[DFT (r2SCAN)] Si:Be (Fd-3m, 3.12 at.% substitutional, N_Be = 1.5×10²¹ cm⁻³), periodic neutral impurities, r2SCAN lattice of the undoped host, spin-orbit coupling neglected (remark: not checked against measurements; the Fermi level is uncertain): εv − εF = 0.653 eV, E_CBM − EF = 1.290 eV
[PBEsol on r2SCAN geometries] Mo_i in amorphous GeSe, charge q = +2, EF − E_VBM = Eg/2, mean of the per-cell minimum-energy sites (remark: not checked against measurements; a learned potential made the glass): incorporation energy with respect to bulk Mo = 0.35 eV, solution energy relative to an isolated Mo atom = -6.77 eV
[DFT (r2SCAN)] non-crystalline In-Ga oxide of metal composition In:Ga = 1:2, O atom (bonded to 1 In and 2 Ga; 2.78 Å from the defect) at an O vacancy (charge 0; the missing O was bonded to 1 In and 3 Ga; nearest metals Ga at 1.6 Å, Ga at 1.7 Å, Ga at 2.3 Å, In at 2.7 Å and Ga at 3.2 Å) (remark: not checked against measurements; a learned potential made the glass; with the core hole its sign may differ): initial-state oxygen 1s core-electron binding energy minus its mean value in the film without defects = 0.37 eV, ΔEB(O 1s, initial state) with respect to the same site in the defect-free cell = 0.22 eV
[DFT (r2SCAN)] Na on W's site in amorphous Ni55W45, mean over sites (remark: a learned potential made the glass): QTAIM charge of Na = 0.74 e, Na Bader volume = 6.8 Å^3, Na magnetic moment = 0 μ_B, d_min(Na–X), X = any neighbouring atom = 2.57 Å
[ωB97M-V/SMD//B3LYP-D4] wet-etch step in which aqueous HF2⁻ breaks the Si-O bond of the SiO2 cluster model SiF3-OSi(OH)3, associative attack at 1 molar etchant, with 6 more water molecules included explicitly (remark: this method missed its lab check): ΔG‡ at 25 °C (maximum rise in G from the reactants or any prior on- or off-path minimum) = 28.5 kJ/mol, base-10 logarithm of the per-bond Eyring rate in s⁻¹ at 25 °C and an etchant concentration of 1 mol L⁻¹ = 7.8
[DD-PBE0 on HSE06 geometries] ZnO, defect pair of a Na atom occupying a Zn lattice site and a Na atom occupying a Zn lattice site, charge -1, spin 1/2, about Cs symmetry, nucleus: Zn with 4 O at 1.92 to 1.99 Å, 3.08 Å from the atom with the most spin (remark: the isotropic part lacks core polarization): ⁶⁷Zn Fermi contact parameter a = -2.91 MHz, axial component (A∥ − A_iso)/2 of the ⁶⁷Zn hyperfine tensor = -0.13 MHz
[ωB97X-D3(BJ)] gaseous TeH(NEt2)⁺, doublet, cation of: (diethylamido)hydridotellurium (remark: the ion is at best metastable): energy of zero-point vibrations = 4.001 eV
[HSE06 on r2SCAN geometries] an extra Ir atom in phosphosilicate glass with one P to eight Si, mean over cells' lowest sites (remark: not checked against measurements; the glass is a bond-switching model): (+3/+2) triple donor level above the valence band = 0.12 eV, (+2/+1) double donor level above the valence band = 2.25 eV, (+1/0) donor level above the valence band = 2.84 eV, (0/-1) acceptor level above the valence band = 5.06 eV
[r2SCAN molecular dynamics] Si(100)-(2×1) with Br-saturated dimers (1 Br on each dimer Si), one impact of a neutral 5 eV Cl atom, vertical incidence, aimed 0.1 Å from the highest Si, line passing 0.77 Å from an Br at z = +2.1 Å and 0.10 Å from an Si at z = 0 (z up from the top), slab 0 K, depth below the host's top atom, negative above (remark: one trajectory, not a mean): substrate kinetic energy Ek at 78.4 fs = 3.05 eV, substrate kinetic energy Ek at 98.9 fs = 2.77 eV, substrate kinetic energy Ek at 119.8 fs = 2.47 eV, substrate kinetic energy Ek at 140.8 fs = 1.98 eV, substrate kinetic energy Ek at 182.8 fs = 0.89 eV, substrate kinetic energy Ek at 203.8 fs = 0.73 eV
[DFT (r2SCAN)] WC (P-6m2, no. 187), WC prototype, tensile loading in the [2-1-10] direction at fixed hydrostatic pressure P = 8 GPa, other stresses relaxed, stress and strain referenced to equilibrium at P: interatomic distance of the most elongated W-C neighbor pair at 12.5% strain in tension = 2.270 Å, interatomic distance of the most elongated W-C neighbor pair at 15% strain in tension = 2.288 Å, interatomic distance of the most elongated W-C neighbor pair at 17.5% strain in tension = 2.307 Å, interatomic distance of the most elongated W-C neighbor pair at 20% strain in tension = 2.327 Å, interatomic distance of the most elongated W-C neighbor pair at 22.5% strain in tension = 2.344 Å, interatomic distance of the most elongated W-C neighbor pair at 25% strain in tension = 2.360 Å
[HSE06 ΔSCF on r2SCAN+rVV10 geometries] bare SnO2 rutile (110) surface, O atom (in CHO2; bonded to C, and to Sn of the surface; one of 2 alike) of reacted HCOOH (split into CHO2 (on Sn) and H (on O)), adsorption density 0.78 nm⁻² (remark: not checked against measurements; other products may be lower): O 1s XPS chemical shift referenced to the O atom bonded to C in the free HCOOH molecule = 0.05 eV
[hybrid DFT (HSE06)] As vacancy near the interface of Al2O3 on As-terminated In0.5Ga0.5As(001), 9.7 Å into the In0.5Ga0.5As from interface 1, the upper As-terminated (001) face of In0.5Ga0.5As against Al2O3, site bonded to 2 Ga + 2 In (remark: one site in one model; one charge is only metastable; not converged with the cell's size; this method missed its lab check): Et − Ev (0/-1), a-Al2O3 = 4.72 eV, energy from the 0/-1 transition level up to the amorphous Al2O3 CBM = 0.72 eV, ε(-1/-2) − E_VBM, In0.5Ga0.5As = 1.14 eV, trap depth below the In0.5Ga0.5As conduction band edge, -1/-2 transition = -0.62 eV, Et − Ev (-1/-2), a-Al2O3 = 5.20 eV, energy from the -1/-2 transition level up to the amorphous Al2O3 CBM = 0.24 eV
[LAK on r2SCAN geometries] non-crystalline In-Ga oxide of metal composition In:Ga = 1:1, H atom (of a hydroxyl; nearest O at 0.975 and 1.79 Å; its O has Ga at 1.95 Å (which has 5 O), In at 2.16 Å (5 O)) at interstitial H (charge +1; as a hydroxyl; nearest metals Ga at 2.4 Å, Ga at 2.4 Å, In at 2.8 Å, In at 2.9 Å and Ga at 3.0 Å) (remark: such values missed their lab check, which had only other elements; a learned potential made the glass; includes a lasting rearrangement of the glass): nuclear quadrupole coupling constant C_Q of ²H = 0.262 MHz, electric-field-gradient (EFG) asymmetry η = 0.03
[DD-r2SCAN] GaAs, defect pair of a Sn atom occupying a Ga lattice site and a Ga vacancy, spin state with total moment 1 μB for defect charge -1 and 0 μB for defect charge -2: offset ΔQ of the potential energy curve minima for charge states -1 and -2 = 2.97 amu^½ Å, peak atomic displacement for the -1/-2 charge-state pair = 0.20 Å
[r2SCAN ΔSCF on r2SCAN+rVV10 geometries] bare Ni(111) surface, surface Ni atom (bonded to 9 Ni, and to O and C of the adsorbate; 0.1 Å above the adsorbate-free surface's top heavy atom) beside the adsorbed product of the step CoCp(CO)2 → Co(C5H5)(CO)* + CO*, adsorption density 1.20 nm⁻² (remark: its lab check passed, but had no case like this; the product may have lower forms; about the mean of a spin-split line): ΔBE(Ni 2p3/2) vs. the substrate peak = -0.08 eV, Ni 2p3/2 CLS in the initial-state approximation, relative to the substrate peak = -0.11 eV, final-state (screening) contribution to the Ni 2p3/2 binding energy shift from the substrate line = 0.03 eV
[CCSD(T)//ωB97X-D3(BJ)] gas-phase dissociative electron attachment e⁻ + 4-MeOC6H4NH2 → C7H7O (SMILES COc1cc[c]cc1) + NH2⁻, parent molecule: 4-methoxyaniline (remark: not checked against measurements): 0 K thermochemical limit for the reaction = 3.66 eV